compound & space group & method & result \\
\hline
Cr$_3$Nb$_9$S$_{16}$ & C2/m & DFT (r2SCAN) & crystallographic density D$_x$ 5.06 g/cc; ΔE vs. competing phases 76 meV/atom; cohesive energy E$_c$ 5.32 eV per atom; DOS(E$_F$) 0.31 per eV per atom \\
PdHfF8 & C2/m & r2SCAN+rVV10 & crystallographic density D$_x$ 5.80 g/cc; ΔE vs. competing phases 153 meV/atom; cohesive energy E$_c$ 4.42 eV per atom \\